DFT results

Compound & Symmetry & System & Theory & Remark & Result \\
\hline
Ge_i in amorphous Si$_4$O$_5$N$_2$ & - & energetically preferred site of each cell, arithmetic mean over cells & DD-PBE0 on r2SCAN geometries & not checked against measurements; a learned potential made the glass & (2+/0) level relative to the valence band maximum 3.33 eV \\
alpha-aluminum(III) oxide & R$\bar{3}$c, no. 167 & Ge$_\text{Al}$–C$_\text{Al}$ complex, lowest formation energy configuration for each q & DD-r2SCAN & not checked against measurements & (1+/0) level relative to the valence band maximum 6.05 eV; dε(+1/0)/dP, referenced to the VBM 6 meV/GPa; d(E$_C$ − E$_T$)/dp, +1/0 level 44 meV/GPa \\
zinc-blende ZnSe & F$\bar{4}$3m, no. 216 & point defect P$_\text{Se}$, spin magnetic moments of 0 and 1 μB in charge states +1 and 0, respectively & HISS & this method missed its lab check & (1+/0) level relative to the valence band maximum 0.43 eV; (1+/0) level's depth below the conduction band minimum 2.43 eV \\
Bi$_3$SbTe$_6$ & R$\bar{3}$m, no. 166 & point defect W$_\text{i}$, ordered alloy & DD-RSH-CAM & a lower state may be missing; spin-orbit coupling matters here, and is left out; less sure for a partly filled d or f shell; a charge may not be stable; this method missed its lab check & (3+/2+) level relative to the valence band maximum 0.35 eV; (3+/2+) level's depth below the conduction band minimum 0.22 eV; (2+/1+) level relative to the valence band maximum 0.49 eV; (2+/1+) level's depth below the conduction band minimum 0.07 eV; (1+/0) level relative to the valence band maximum 0.55 eV; (1+/0) level's depth below the conduction band minimum 0.01 eV \\
monoclinic zirconium(IV) oxide & - & Y$_\text{Zr}$–N$_\text{O}$ complex, lowest formation energy configuration for each q & r²SCAN & its two charges lie on unlike sites or axes; not checked against measurements & (4+/3+) level relative to the valence band maximum 0.20 eV; dε(+4/+3)/dP, referenced to the VBM -26 meV/GPa; d(E$_C$ − E$_T$)/dp, +4/+3 level 27 meV/GPa \\
interstitial Mn in a-SiN:H with 20 at.% H & - & energetically preferred site of each cell, arithmetic mean over cells & r2SCAN+rVV10 on r2SCAN geometries & not checked against measurements; the glass is a bond-switching model; the guest binds to a flaw of the glass in some cells; inside a band & (3+/2+) level relative to the valence band maximum -0.54 eV \\
elemental silicon-I & - & Se$_\text{Si}$–S$_\text{Si}$ complex, lowest formation energy configuration for each q & HSE06 & - & (1+/0) level relative to the valence band maximum 1.02 eV; dε(+1/0)/dP, referenced to the VBM -11 meV/GPa; d(E$_C$ − E$_T$)/dp, +1/0 level -7 meV/GPa \\
monoclinic gallium sesquioxide & - & Si$_\text{Ga}$–Be$_\text{Ga}$ complex, lowest formation energy configuration for each q & DD-r2SCAN & its two charges lie on unlike sites or axes; not checked against measurements & (1+/0) level relative to the valence band maximum 1.62 eV; dε(+1/0)/dP, referenced to the VBM -11 meV/GPa; d(E$_C$ − E$_T$)/dp, +1/0 level 56 meV/GPa \\